tetragonal Mn2CoNi(100) surface (space group #119), 5.2 Å thin film by MEAM (force field) => surface energy 1.84 J/m2
orthorhombic MoCoNi2Si5(100) surface (space group #44), 3.8 Å thin film by PBEsol => surface energy 1.84 J/m2
hexagonal CaHg2(11-20) surface (space group #191), 9.8 Å thin film by r2SCAN+D3(BJ)-ATM+SOC => surface energy 1.02 J/m2
orthorhombic IrIn3(010) surface (space group #62), 12.5 Å thin film by r2SCAN (remark: doubtful: it includes the strain energy of another functional's geometry) => surface energy 0.92 J/m2
TiGe (space group Cmcm), (001) surface, 9.2 Å film by GAM (remark: doubtful: it includes the strain energy of another functional's geometry) => surface energy 1.49 J/m2
orthorhombic TiPt5(100) surface (space group #65), 7.7 Å thin film by TM (remark: doubtful: it includes the strain energy of another functional's geometry) => surface energy 2.67 J/m2
tetragonal VMo2B2(101) surface (space group #127), 9.6 Å thin film by r2SCAN => surface energy 3.65 J/m2
tetragonal ZnIn2GeN4(100) surface (space group #121), 9.5 Å thin film by r2SCAN => surface energy 2.54 J/m2
tetragonal Mg2ZnN2(110) surface (space group #139), 8.8 Å thin film by HSE03 (remark: doubtful: it includes the strain energy of another functional's geometry) => surface energy 0.62 J/m2
tetragonal Zr5NiZn4(101) surface (space group #123), 9.6 Å thin film by PBEsol => surface energy 1.97 J/m2
tetragonal RuNbO4(110) surface (space group #109), 7.2 Å thin film by PBEsol (remark: doubtful) => surface energy 1.42 J/m2
tetragonal PtIn4(101) surface (space group #125), 4.3 Å thin film by PBEsol => surface energy 0.71 J/m2
tetragonal TiBi2(101) surface (space group #140), 4.5 Å thin film by r2SCAN => surface energy 0.58 J/m2
trigonal HfZr2C3(10-10) surface (space group #164), 5.7 Å thin film by HSE06 (remark: doubtful: it includes the strain energy of another functional's geometry) => surface energy 3.99 J/m2
tetragonal SrCu2As2(100) surface (space group #129), 6.4 Å thin film by optPBE-vdW (remark: doubtful: it includes the strain energy of another functional's geometry) => surface energy 0.77 J/m2
SrScCuTe3 (space group P21/m), (010) surface, 8.4 Å film by r2SCAN+rVV10 => surface energy 0.66 J/m2
triclinic ordered Sr0.7Ca0.3(001) surface (space group #2), 10.2 Å thin film by HSE12s (remark: doubtful: it includes the strain energy of another functional's geometry) => surface energy 0.44 J/m2
monoclinic CsAg3Se2(100) surface (space group #12), 7.6 Å thin film by r2SCAN+rVV10 => surface energy 0.55 J/m2
tetragonal HfTiZnGa(100) surface (space group #119), 6.2 Å thin film by PET-OMAD-S (machine-learned potential) => surface energy 1.74 J/m2
orthorhombic TiCoP(010) surface (space group #62), 3.5 Å thin film by LDA (remark: doubtful: it includes the strain energy of another functional's geometry) => surface energy 2.91 J/m2
ScPdIn2 (space group C2/m), (110) surface, 4.5 Å film by HSE06 (remark: doubtful: it includes the strain energy of another functional's geometry) => surface energy 1.04 J/m2
SrYPt2P2 (space group P-3m1), (11-20) surface, 6.1 Å film by PET-OMAD-S (machine-learned potential) => surface energy 1.31 J/m2
tetragonal SrAg2GaS4(100) surface (space group #121), 13.5 Å thin film by HISS (remark: doubtful: it includes the strain energy of another functional's geometry) => surface energy 0.43 J/m2
orthorhombic Ag2GeSSe2(010) surface (space group #36), 3.6 Å thin film by PBEsol => surface energy 0.24 J/m2